DFT results

Q: What does PBEsol give for tetragonal Sn2InAu [P4/mmm] (remark: without LO-TO splitting)?
A: The highest zone-center phonon is 109 cm-1.

Task: estimate the PBEsol result for wurtzite beryllium sulfide [P6_3mc] (biaxially strained by +1.5% in the (11-20) plane, cell otherwise fixed) (remark: without LO-TO splitting).
Answer: highest zone-center phonon 588 cm-1

Task: estimate the PET-MAD-S 1.6+D3(BJ) (machine-learned potential) result for tetragonal Ga2CuAsS2 [I-4m2] (under uniaxial strain of -1% in the [100] direction) (remark: without LO-TO splitting).
Answer: highest zone-center phonon 345 cm-1

Task: estimate the PBEsol result for monoclinic Lu3YC2F4 [Cm] (remark: without LO-TO splitting).
Answer: highest zone-center phonon 609 cm-1